{"compound": "monoclinic LaFeC2", "space_group": "Cc, no. 9", "method": "r²SCAN", "net magnetic moment [μB per atom]": 0.3}
{"compound": "monoclinic RuO4", "space_group": "C2/c, no. 15", "system": "biaxially strained by -2% in the (100) plane", "method": "r2SCAN+D3(BJ)", "energy relative to the unstrained cell [meV/atom]": 2.021, "mean in-plane stress, positive in tension [GPa]": -0.824}